Formula; Case; Method; Remark; Si 2p BE shift (zero at the mean line inside defect-free Si) [eV]; Si 2p core-level shift in the initial-state approximation, relative to the average for atoms inside the silicon in the absence of the defect [eV]; Final-state relaxation part of the Si 2p chemical shift vs. the average line inside defect-free silicon [eV]
SiO2/Si(111) interface; "Si atom (bonded to 3 O at 1.60 to 1.64 Å and 1 Si at 2.38 Å; 1.3 Å from the defect's centre; 2.2 Å into the amorphous SiO2 from the interface) at an O vacancy (charge 0; 2.2 Å into the amorphous SiO2 from the interface) in a stack"; PBEsol ΔSCF on HSE06 geometries; "atoms' shifts narrowly missed their lab check; one small model of the interface; the frozen core made Si's shifts 12% too large in test molecules; includes this model's interface dipole"; 2.44; 0.86; 1.58